Calculated properties

* two-layer HfSSe on HfSe2 heterostructure in the AbC CaB stacking, with Se-Hf-S sequence from the bottom in the top layer, site order bottom to top, uppercase = anion, coherently strained layers: optB86b-vdW (remark: not checked against measurements; sensitive to the choice of valence shells) relative energy with respect to AbC AbC stacking 85.92 meV per unit cell, interlayer spacing d (between the facing atomic planes) 3.635 Å
* a bilayer of ZrSSe (S-Zr-Se from the bottom) on ZrSe2 in AbC BcA stacking, sites lettered from the bottom, anions in capitals, strained to a common lattice: DFT-LDA (remark: not checked against measurements; rough, as the gap is nearly or fully closed) relative energy with respect to AbC AbC stacking 44.74 meV per unit cell, interlayer spacing d (between the facing atomic planes) 2.993 Å, Δφ (electrostatic potential in vacuum, above minus below) -147.0 mV, interlayer shear mode of rigid layers 7.3 cm⁻¹, rigid-layer compressional mode frequency 32.9 cm⁻¹
* HfS2-supported HfSSe layer (Se-Hf-S bottom to top) in the registry halfway between AbC AbC and AbC BcA, site order bottom to top, uppercase = anion, coherently strained layers: HSE06-D3(BJ) on r2SCAN+rVV10 geometries (remark: not checked against measurements; sensitive to the layer spacing, which this method didn't relax) relative energy with respect to AbC AbC stacking 36.82 meV per unit cell
* SnSe2-supported ZrSSe layer (Se-Zr-S bottom to top) in the registry halfway between AbC AbC and AbC BcA, site order bottom to top, uppercase = anion, coherently strained layers: HSE06-D3(BJ) on r2SCAN+rVV10 geometries (remark: not checked against measurements; sensitive to the layer spacing, which this method didn't relax) relative energy with respect to AbC AbC stacking 36.18 meV per unit cell